{"compound": "rutile SnO2", "space_group": "P42/mnm", "system": "+1.5% uniaxial strain along [001], other dimensions held", "method": "PBE", "mean distance to the nearest neighbour [Å]": 2.098, "shortest distance from O to its first shell of neighbours [Å]": 2.098, "longest distance from O to its first shell of neighbours [Å]": 2.109}
{"compound": "SrYPt4C4", "space_group": "F222", "method": "PBEsol", "mean distance to the nearest neighbour [Å]": 2.227, "lattice constant a [Å]": 5.085, "lattice constant b [Å]": 9.726, "lattice constant c [Å]": 11.32, "mean distance from the Pt site to its 4 nearest neighbours [Å]": 2.119}
{"compound": "NiAs-type TiSb", "system": "uniaxially strained by +3% along [0001], zero transverse strain", "method": "PBEsol", "mean distance to the nearest neighbour [Å]": 2.800, "shortest distance from Sb to its first shell of neighbours [Å]": 2.800, "longest distance from Sb to its first shell of neighbours [Å]": 2.800}
{"compound": "Tl3SbTe3", "space_group": "R3m", "system": "+4.5% shear strain between [0001] and [11-20]", "method": "PBEsol", "mean distance to the nearest neighbour [Å]": 3.008}
{"compound": "WP2", "space_group": "Cmc21", "system": "+2.4% biaxial strain in the (001) plane, other dimensions held", "method": "PBE", "mean distance to the nearest neighbour [Å]": 2.307, "shortest distance from W to its first shell of neighbours [Å]": 2.534, "longest distance from W to its first shell of neighbours [Å]": 2.573}
{"compound": "PbZnS2", "space_group": "Cm", "system": "in the PbCdS2 lattice", "method": "rev-vdW-DF2", "mean distance to the nearest neighbour [Å]": 2.426, "mean distance from the Zn site to its 5 nearest neighbours [Å]": 2.765}
{"compound": "Au3Ag2", "space_group": "P-3m1", "system": "in the Au3In2 lattice", "method": "PBEsol", "mean distance to the nearest neighbour [Å]": 2.793, "mean distance from the Ag site to its 11 nearest neighbours [Å]": 3.059}
{"compound": "ordered In1.5Al0.5O3", "space_group": "R3", "system": "uniaxially strained by -2.4% along [0001], zero transverse strain", "method": "PBE", "mean distance to the nearest neighbour [Å]": 2.003, "shortest distance from Al to its first shell of neighbours [Å]": 1.925, "longest distance from Al to its first shell of neighbours [Å]": 1.989}